First-principles data

| compound | system | functional | remark | result |
|---|---|---|---|---|
| bare W(110) surface | reaction Hf(NEtMe)4 → C12H31HfN4* + H* (by C-H scission; Hf(NEtMe)4 = tetrakis(ethylmethylamido)hafnium) at a full inhibitor layer of acetylacetone (enol) (bound by Hacac → C5H7O2* + ½ H2; 2.7 per nm²), cell footprint 1.48 nm², gas pressure set to 10 Pa | transition-state theory on r2SCAN+rVV10 | not checked against measurements; a product has no bond to the surface, and might desorb; with estimated vibrations | base-10 logarithm of the reverse rate coefficient in s⁻¹ at 250 °C 0.2 |
| methylated amorphous SiO2 (a model of SiOCH), with 2.8 Si-CH3 and 1.4 OH per nm² | reaction Ru(dmbd)(CO)3 → Ru(dmbd)(CO)2* + CO (Ru(dmbd)(CO)3 = tricarbonyl(2,3-dimethylbutadiene)ruthenium) at a full inhibitor layer of (dimethylamino)trimethylsilane (bound by SiMe3(NMe2) + H* → SiC3H9* + C2H7N; 0.7 per nm²), 1.45 nm² cell, gas at 10 Pa | transition-state theory on r2SCAN+rVV10 | not checked against measurements; a product has no bond to the surface, and might desorb; from a constrained structure, not a true saddle; one patch of a glass that a learned potential made; the slab may have a lower form; with estimated vibrations | base-10 logarithm of the reverse rate coefficient in s⁻¹ at 250 °C 9.9 |
| bare Mo(110) surface | reaction C2H5O* + H2O → EtOH + OH* at a full inhibitor layer of ethanol (bound by EtOH → C2H5O* + ½ H2; 5.9 per nm²), cell footprint 1.54 nm², gas pressure set to 10 Pa | transition-state theory on optB88-vdW//r2SCAN+rVV10 | r2SCAN+rVV10 missed its lab check on layers' densities and losses; a barrierless path may exist; the reference surface relaxed to a lower form | base-10 logarithm of the reverse rate coefficient in s⁻¹ at 250 °C 12.6; log10 of the reactive uptake coefficient at 250 °C -2.0 |
| TiN (100), bare | reaction MoF6 → MoF5* + F* at a full inhibitor layer of acetic acid (bound by AcOH → C2H3O2* + ½ H2; 5.6 per nm²), cell footprint 1.78 nm², gas pressure set to 10 Pa | transition-state theory on r2SCAN+rVV10 | not checked against measurements; each molecule is taken to wait as the bound ion; from a constrained structure, not a true saddle; other bonds change too; the inhibitors move aside, over an unknown barrier; the top may be a constrained point on the way into the layer; with estimated vibrations | base-10 logarithm of the reverse rate coefficient in s⁻¹ at 400 °C 4.0 |
| a-Al<sub>2</sub>O<sub>3</sub> (7.2 OH/nm²) | reaction MoCl5 → MoCl4* + Cl* at a full inhibitor layer of benzotriazole (bound by benzotriazole + OH* → C6H4N3* + H2O; 3.6 per nm²), less one molecule per cell,, cell footprint 1.11 nm², gas pressure set to 10 Pa | transition-state theory on optB88-vdW//r2SCAN+rVV10 | not checked against measurements; a product has no bond to the surface, and might desorb; an unconfirmed saddle; one patch of a glass that a learned potential made; other bonds change too; the slab has a lower form; with estimated vibrations | base-10 logarithm of the reverse rate coefficient in s⁻¹ at 400 °C 1.6 |
| a-HfO<sub>2</sub> (6.7 OH/nm²) | reaction [C2H5S]* + Hf(NMe2)4 → NMe2* + [C2H5S]Hf(NMe2)3 (Hf(NMe2)4 = tetrakis(dimethylamido)hafnium) at a full inhibitor layer of ethanethiol (bound by EtSH + OH* → C2H5S* + H2O; 3.3 per nm²), cell footprint 1.19 nm², gas pressure set to 10 Pa | transition-state theory on HSE06-D3(BJ)//r2SCAN+rVV10 | not checked against measurements; from a constrained structure, not a true saddle; in the adsorbed product the ligand only bridges to the surface; one patch of a glass that a learned potential made; the products lie above the transition state; with estimated vibrations | base-10 logarithm of the reverse rate coefficient in s⁻¹ at 250 °C 7.5 |
| bare Ru(0001) surface | reaction HfCp(NMe2)3 → C11H22HfN3* + H* (by C-H scission; HfCp(NMe2)3 = (cyclopentadienyl)tris(dimethylamido)hafnium) at a full inhibitor layer of methanesulfonic acid (bound by MeSO3H → CH3SO3* + ½ H2; 5.7 per nm²), cell footprint 1.57 nm², gas pressure set to 10 Pa | transition-state theory on optB88-vdW//r2SCAN+rVV10 | not checked against measurements; a higher saddle may lie on the way; a product has no bond to the surface, and might desorb; an inhibitor lifts off the surface, over an unknown barrier; includes a rearrangement of the surface; the inhibitors move aside, over an unknown barrier; with estimated vibrations | base-10 logarithm of the reverse rate coefficient in s⁻¹ at 250 °C 0.9 |
| a-Si<sub>3</sub>N<sub>4</sub> with an areal density of 4.3 per nm² for NH<sub>2</sub> and 4.3 per nm² for NH | reaction Co(CO)3(NO) → Co(CO)2(NO)* + CO, cell footprint 1.16 nm², gas pressure set to 10 Pa | transition-state theory on r2SCAN+rVV10 | this method missed its lab check on sticking probabilities; its edge-sharing tetrahedra may be unusually reactive; one patch of a glass that a learned potential made; the slab has a lower form | base-10 logarithm of the reverse rate coefficient in s⁻¹ at 250 °C 7.0; log10 of the reactive uptake coefficient at 250 °C -10.4 |
| bare Cu(111) surface | reaction HfCp(NMe2)3 → C11H22HfN3* + H* (by C-H scission; HfCp(NMe2)3 = (cyclopentadienyl)tris(dimethylamido)hafnium) at a full inhibitor layer of acetic acid (bound by AcOH → C2H3O2* + ½ H2; 6.7 per nm²), cell footprint 1.48 nm², gas pressure set to 10 Pa | transition-state theory on rev-vdW-DF2//r2SCAN+rVV10 | not checked against measurements; a product has no bond to the surface, and might desorb; the inhibitors move aside, over an unknown barrier; with estimated vibrations | base-10 logarithm of the reverse rate coefficient in s⁻¹ at 250 °C 3.3 |
| bare Co(0001) surface | reaction MoF6 → MoF5* + F*, cell footprint 0.84 nm², gas pressure set to 10 Pa | transition-state theory on r2SCAN+rVV10 | this method missed its lab check on sticking probabilities; other bonds change too | base-10 logarithm of the reverse rate coefficient in s⁻¹ at 250 °C 5.2 |
| a-Ta<sub>2</sub>O<sub>5</sub> (4.7 OH/nm²) | reaction O-H* + Hf(MeCp)2Me(OMe) → O-Hf(MeCp)2(OMe)* + CH4 (Hf(MeCp)2Me(OMe) = methoxo(methyl)bis(methylcyclopentadienyl)hafnium), cell footprint 1.27 nm², gas pressure set to 10 Pa | transition-state theory on r2SCAN+rVV10 | this method missed its lab check on sticking probabilities; one patch of a glass that a learned potential made; the slab has a lower form | base-10 logarithm of the reverse rate coefficient in s⁻¹ at 250 °C -7.5; log10 of the reactive uptake coefficient at 250 °C 0.0 |